Calculated properties

transition state for the protolysis reaction Ti(CH3)Cl3 + (CH3)2NNH2 → Ti(CH3N(CH3)NH)Cl3 + CH4 in the gas phase, singlet path / ωB97X-D3(BJ) / Ti-C distance (breaking bond) 2.33 Å / Ti-C Mayer bond order (breaking bond) 0.69 / H-N distance (breaking bond) 1.20 Å / H-N Mayer bond order (breaking bond) 0.45 / Ti-N distance (forming bond) 2.05 Å / Ti-N Mayer bond order (forming bond) 0.98
the transition state of the gas-phase protolysis Ti(CH3)2Cp2 + HCl → Ti(CH3)2CpCl + CpH, singlet path / ωB97X-D3(BJ) / Ti-C distance (breaking bond) 2.52 Å / Ti-C Mayer bond order (breaking bond) 1.06 / H-Cl distance (breaking bond) 1.87 Å / H-Cl Mayer bond order (breaking bond) 0.29 / Ti-Cl distance (forming bond) 3.25 Å / Ti-Cl Mayer bond order (forming bond) 0.33
metathesis reaction TiF4 + In(CH3)3 → Ti(CH3)F3 + In(CH3)2F in the gas phase / ωB97X-D3(BJ) / Ti-C distance (new bond in the first product) 2.03 Å / Ti-C Mayer bond order (new bond in the first product) 1.15 / Hirshfeld charge on the Ti in the first product 0.74 e / In-F distance (new bond in the second product) 1.98 Å / In-F Mayer bond order (new bond in the second product) 0.78 / Hirshfeld charge on the In in the second product 0.68 e
transition structure for formation of Al(CH3)Cl2 and Ti(CH3)Cl3 via gas-phase ligand exchange of Al(CH3)2Cl with TiCl4, singlet path / ωB97X-D3(BJ) / Ti-C distance (forming bond) 2.07 Å / Ti-C Mayer bond order (forming bond) 1.07